Simulation summary

* antipolar orthorhombic (Pbca) HfO₂ with La on 12.5% of the cation sites and compensating vacancies on 3.12% of the O sites, the dopants filling adjacent cation planes in turn normal to the polar phase's b axis, stress-free, Hf28La4O62 cell: r2SCAN+rVV10 (remark: not checked against measurements) short lattice constant of the pseudocubic cell 5.083 Å, intermediate edge length of the pseudocubic cell 5.129 Å, largest of the three pseudocubic cell lengths 5.261 Å
* antipolar orthorhombic (Pbca) HfO2 with Tm on 6.25% of the cation sites and compensating vacancies on 1.56% of the O sites, stress-free, one quasi-random Hf30Tm2O63 cell: GGA-PBEsol (remark: not checked against measurements) short lattice constant of the pseudocubic cell 5.019 Å, intermediate edge length of the pseudocubic cell 5.063 Å, largest of the three pseudocubic cell lengths 5.230 Å
* tetragonal (P42/nmc) phase of ZrO₂ doped with Tb on 12.5% of cation sites, with 3.12% of the O sites vacant for charge compensation, stress-free, one quasi-random Zr28Tb4O62 cell: GGA-PBEsol (remark: not checked against measurements) short lattice constant of the pseudocubic cell 5.119 Å, intermediate edge length of the pseudocubic cell 5.121 Å, largest of the three pseudocubic cell lengths 5.146 Å
* tetragonal (P42/nmc) phase of Hf₀.₅Zr₀.₅O₂ doped with Mg on 6.25% of cation sites, with 3.12% of the O sites vacant for charge compensation, clamped to the polar phase's (111) plane at -2% biaxial strain, in its own lowest orientation, one quasi-random Hf15Zr15Mg2O62 cell: GGA-PBEsol (remark: not checked against measurements; the tetragonal cell is distorted, and is tetragonal only on average) short lattice constant of the pseudocubic cell 5.063 Å, intermediate edge length of the pseudocubic cell 5.084 Å, largest of the three pseudocubic cell lengths 5.150 Å
* HfO₂:La (Pca2₁, 6.25% cation-site substitution, 1.56% of O sites vacant for charge balance), clamped to the polar phase's (111) plane at -3% biaxial strain, in its own lowest orientation, one quasi-random Hf30La2O63 cell: GGA-PBEsol (remark: not checked against measurements) short lattice constant of the pseudocubic cell 5.017 Å, intermediate edge length of the pseudocubic cell 5.059 Å, largest of the three pseudocubic cell lengths 5.196 Å
* Hf₀.₅Zr₀.₅O₂:Lu (Pca2₁, 6.25% cation-site substitution, 1.56% of O sites vacant for charge balance), clamped to the polar phase's (001) plane at +2% biaxial strain, in its own lowest orientation, one quasi-random Hf15Zr15Lu2O63 cell: GGA-PBEsol (remark: not checked against measurements) short lattice constant of the pseudocubic cell 4.985 Å, intermediate edge length of the pseudocubic cell 5.146 Å, largest of the three pseudocubic cell lengths 5.353 Å
* polar orthorhombic (Pca21) Hf0.5Zr0.5O2 with Zn on 3.12% of the cation sites and compensating vacancies on 1.56% of the O sites, clamped to the polar phase's (001) plane at +2% biaxial strain, in its own lowest orientation, one quasi-random Zr16Hf15ZnO63 cell: r2SCAN+rVV10 (remark: not checked against measurements) short lattice constant of the pseudocubic cell 4.984 Å, intermediate edge length of the pseudocubic cell 5.139 Å, largest of the three pseudocubic cell lengths 5.348 Å
* antipolar o-HfO₂ (Pbca) with 6.25% Sc cation substitution compensated by 1.56% vacancies on the O sublattice, clamped to the polar phase's (111) plane at +1% biaxial strain, in its own lowest orientation, one quasi-random Hf30Sc2O63 cell: GGA-PBEsol (remark: not checked against measurements) short lattice constant of the pseudocubic cell 5.025 Å, intermediate edge length of the pseudocubic cell 5.069 Å, largest of the three pseudocubic cell lengths 5.246 Å
* HfO₂:K (6.25 cat%) in the monoclinic P21/c phase with compensating V_O on 4.69% of sites, stress-free, one quasi-random Hf30K2O61 cell: r²SCAN (remark: not checked against measurements) short lattice constant of the pseudocubic cell 5.112 Å, intermediate edge length of the pseudocubic cell 5.206 Å, largest of the three pseudocubic cell lengths 5.316 Å
* antipolar orthorhombic Pbca ZrO₂, clamped to the polar phase's (011) plane at +3% biaxial strain, in its own lowest orientation: r2SCAN+rVV10 (remark: not checked against measurements) short lattice constant of the pseudocubic cell 5.038 Å, intermediate edge length of the pseudocubic cell 5.114 Å, largest of the three pseudocubic cell lengths 5.429 Å
* antipolar o-HfO₂ (Pbca) with 6.25% Gd cation substitution compensated by 1.56% vacancies on the O sublattice, clamped to the polar phase's (111) plane at -3% biaxial strain, in its own lowest orientation, one quasi-random Hf30Gd2O63 cell: r²SCAN (remark: not checked against measurements) short lattice constant of the pseudocubic cell 4.994 Å, intermediate edge length of the pseudocubic cell 5.041 Å, largest of the three pseudocubic cell lengths 5.182 Å
* Sn-substituted Pbca ZrO₂ (antipolar orthorhombic), Sn/(all cations) = 6.25%, clamped to the polar phase's (111) plane at 0% biaxial strain, in its own lowest orientation, one quasi-random Zr30Sn2O64 cell: r2SCAN+rVV10 (remark: not checked against measurements) short lattice constant of the pseudocubic cell 5.039 Å, intermediate edge length of the pseudocubic cell 5.084 Å, largest of the three pseudocubic cell lengths 5.264 Å
* Pbca HfO₂ with 3.12% Ca cation-site substitution, 1.56% compensating O-site vacancies and 3.12% uncompensated O-site vacancies, stress-free, one quasi-random Hf31CaO61 cell: r2SCAN+rVV10 (remark: not checked against measurements) short lattice constant of the pseudocubic cell 4.991 Å, intermediate edge length of the pseudocubic cell 5.049 Å, largest of the three pseudocubic cell lengths 5.219 Å
* antipolar o-ZrO₂ (Pbca) with 6.25% In cation substitution compensated by 1.56% vacancies on the O sublattice, clamped to the polar phase's (001) plane at 0% biaxial strain, in its own lowest orientation, one quasi-random Zr30In2O63 cell: GGA-PBEsol (remark: not checked against measurements) short lattice constant of the pseudocubic cell 5.038 Å, intermediate edge length of the pseudocubic cell 5.060 Å, largest of the three pseudocubic cell lengths 5.257 Å
* tetragonal (P42/nmc) phase of ZrO₂ doped with Tb on 18.8% of cation sites, with 4.69% of the O sites vacant for charge compensation, stress-free, one quasi-random Zr26Tb6O61 cell: DFT-LDA (remark: not checked against measurements; nearer to cubic than to tetragonal) short lattice constant of the pseudocubic cell 5.090 Å, intermediate edge length of the pseudocubic cell 5.094 Å, largest of the three pseudocubic cell lengths 5.096 Å
* antipolar orthorhombic (Pbca) Hf0.5Zr0.5O2 with La on 6.25% of the cation sites, compensating vacancies on 1.56% of the O sites and uncompensated vacancies on 1.56% of the O sites, stress-free, one quasi-random Hf15Zr15La2O62 cell: r²SCAN (remark: not checked against measurements) short lattice constant of the pseudocubic cell 5.047 Å, intermediate edge length of the pseudocubic cell 5.119 Å, largest of the three pseudocubic cell lengths 5.276 Å
* antipolar orthorhombic (Pbca) ZrO2 with Al on 6.25% of the cation sites and Cl on 3.12% of the anion sites, stress-free, one quasi-random Zr30Al2O62Cl2 cell: r²SCAN (remark: not checked against measurements) short lattice constant of the pseudocubic cell 5.040 Å, intermediate edge length of the pseudocubic cell 5.117 Å, largest of the three pseudocubic cell lengths 5.294 Å
* barium and tungsten co-doped Hf₀.₅Zr₀.₅O₂, monoclinic P21/c polymorph, 3.12% and 3.12% of cation sites respectively, stress-free, one quasi-random Hf15Zr15BaWO64 cell: HSE (remark: not checked against measurements) short lattice constant of the pseudocubic cell 5.167 Å, intermediate edge length of the pseudocubic cell 5.201 Å, largest of the three pseudocubic cell lengths 5.334 Å
* tetragonal (P42/nmc) HfO2 with Ca on 3.12% of the cation sites and Mo on 3.12% of the cation sites, stress-free, one quasi-random Hf30CaMoO64 cell: GGA-PBEsol (remark: not checked against measurements) short lattice constant of the pseudocubic cell 5.062 Å, intermediate edge length of the pseudocubic cell 5.065 Å, largest of the three pseudocubic cell lengths 5.179 Å
* Sc,W co-doped antipolar orthorhombic Pbca Hf₀.₅Zr₀.₅O₂ with 12.5% Sc and 6.25% W on the cation sites, stress-free, one quasi-random Hf13Zr13Sc4W2O64 cell: DFT-LDA (remark: not checked against measurements) short lattice constant of the pseudocubic cell 4.949 Å, intermediate edge length of the pseudocubic cell 5.001 Å, largest of the three pseudocubic cell lengths 5.174 Å
* yttrium- and hydrogen-doped tetragonal HfO₂ (space group P42/nmc) with Y on 6.25% of the cation sites and H on 3.12% of the anion sites, stress-free, one quasi-random Hf30Y2O62H2 cell: DFT-LDA (remark: not checked against measurements) short lattice constant of the pseudocubic cell 5.014 Å, intermediate edge length of the pseudocubic cell 5.025 Å, largest of the three pseudocubic cell lengths 5.094 Å
* Hf₀.₅Zr₀.₅O₂:Ba (Pca2₁, 6.25% cation-site substitution, 3.12% of O sites vacant for charge balance), clamped to the polar phase's (111) plane at -2% biaxial strain, in its own lowest orientation, one quasi-random Hf15Zr15Ba2O62 cell: r2SCAN+rVV10 (remark: not checked against measurements) short lattice constant of the pseudocubic cell 4.997 Å, intermediate edge length of the pseudocubic cell 5.084 Å, largest of the three pseudocubic cell lengths 5.257 Å
* monoclinic (P21/c) ZrO2 with Nd on 6.25% of the cation sites and compensating vacancies on 1.56% of the O sites, clamped to the polar phase's (001) plane at -2% biaxial strain, in its own lowest orientation, one quasi-random Zr30Nd2O63 cell: r2SCAN+rVV10 (remark: not checked against measurements) short lattice constant of the pseudocubic cell 4.982 Å, intermediate edge length of the pseudocubic cell 5.189 Å, largest of the three pseudocubic cell lengths 5.369 Å
* tetragonal (P42/nmc) phase of Hf₀.₂₅Zr₀.₇₅O₂ doped with Al on 6.25% of cation sites, with 1.56% of the O sites vacant for charge compensation, stress-free, one quasi-random Zr23Hf7Al2O63 cell: HSE (remark: not checked against measurements) short lattice constant of the pseudocubic cell 5.057 Å, intermediate edge length of the pseudocubic cell 5.057 Å, largest of the three pseudocubic cell lengths 5.197 Å
* antipolar orthorhombic (Pbca) Hf0.25Zr0.75O2 with Y on 6.25% of the cation sites and compensating vacancies on 1.56% of the O sites, stress-free, one quasi-random Zr23Hf7Y2O63 cell: GGA-PBEsol short lattice constant of the pseudocubic cell 5.031 Å, intermediate edge length of the pseudocubic cell 5.093 Å, largest of the three pseudocubic cell lengths 5.252 Å
* N,H-codoped monoclinic HfO₂ (P21/c) with N on 1.56% and H on 1.56% of anion sites, stress-free, Hf32O62NH cell: r2SCAN+rVV10 (remark: not checked against measurements) short lattice constant of the pseudocubic cell 5.096 Å, intermediate edge length of the pseudocubic cell 5.176 Å, largest of the three pseudocubic cell lengths 5.269 Å
* antipolar orthorhombic (Pbca) Hf0.75Zr0.25O2 with Ca on 6.25% of the cation sites and compensating vacancies on 3.12% of the O sites, stress-free, one quasi-random Hf23Zr7Ca2O62 cell: GGA-PBEsol (remark: not checked against measurements) short lattice constant of the pseudocubic cell 4.999 Å, intermediate edge length of the pseudocubic cell 5.090 Å, largest of the three pseudocubic cell lengths 5.242 Å
* Ce-substituted Pbca ZrO₂ (antipolar orthorhombic), Ce/(all cations) = 12.5%, clamped to the polar phase's (001) plane at +2% biaxial strain, in its own lowest orientation, one quasi-random Zr28Ce4O64 cell: DFT-LDA (remark: not checked against measurements) short lattice constant of the pseudocubic cell 4.961 Å, intermediate edge length of the pseudocubic cell 5.169 Å, largest of the three pseudocubic cell lengths 5.348 Å
* antipolar orthorhombic (Pbca) HfO2 with Y on 12.5% of the cation sites and compensating vacancies on 3.12% of the O sites, with the dopants filling adjacent cation planes in turn, normal to the polar phase's c axis, stress-free, Hf28Y4O62 cell: r²SCAN short lattice constant of the pseudocubic cell 5.056 Å, intermediate edge length of the pseudocubic cell 5.114 Å, largest of the three pseudocubic cell lengths 5.231 Å
* ZrO₂:La (Pca2₁, 6.25% cation-site substitution, 1.56% of O sites vacant for charge balance), clamped to the polar phase's (111) plane at -1% biaxial strain, in its own lowest orientation, one quasi-random Zr30La2O63 cell: GGA-PBEsol (remark: not checked against measurements) short lattice constant of the pseudocubic cell 5.060 Å, intermediate edge length of the pseudocubic cell 5.110 Å, largest of the three pseudocubic cell lengths 5.258 Å
* antipolar orthorhombic (Pbca) Hf0.75Zr0.25O2 with uncompensated vacancies on 6.25% of the O sites, stress-free, one quasi-random Hf24Zr8O60 cell: GGA-PBEsol (remark: not checked against measurements) short lattice constant of the pseudocubic cell 4.998 Å, intermediate edge length of the pseudocubic cell 5.019 Å, largest of the three pseudocubic cell lengths 5.221 Å
* tetragonal Hf₀.₅Zr₀.₅O₂:Al,P (P42/nmc, 6.25% Al and 6.25% P relative to all cations), stress-free, one quasi-random Hf14Zr14Al2P2O64 cell: DFT-LDA (remark: not checked against measurements; the tetragonal cell is distorted, and is tetragonal only on average) short lattice constant of the pseudocubic cell 4.988 Å, intermediate edge length of the pseudocubic cell 5.018 Å, largest of the three pseudocubic cell lengths 5.132 Å